Calculated properties

| Formula | System | Theory | Remark | Sample-averaged shift in mean BE(O 1s) − BE(Ga 2p) from crystalline β-Ga₂O₃, 8 quenched samples [eV] | Shift in the mean O 1s − Ga 2p binding-energy difference vs. crystalline β-Ga₂O₃, minimum over 8 quenched samples [eV] | Shift of the mean BE(O 1s) − BE(Ga 2p) versus crystalline β-Ga₂O₃, maximum over 8 quenched samples [eV] | run-to-run scatter (1σ, 8 melt-quench runs) of the change in average ΔEB(O 1s − Ga 2p) [eV] | Shift of the mean BE(O 1s) − BE(In 3d) versus crystalline In₂O₃, averaged over 8 quenched samples [eV] | Change in the mean O 1s − In 3d binding-energy difference relative to crystalline In₂O₃, lowest of 8 quenched samples [eV] |
|---|---|---|---|---|---|---|---|---|---|
| amorphous In-Ga-Zn-O (In:Ga:Zn = 1:1:2) | defect-free | r²SCAN ΔSCF | such values missed their lab check; a learned potential made the glass | -0.25 | -0.34 | -0.09 | 0.08 | 0.14 | 0.10 |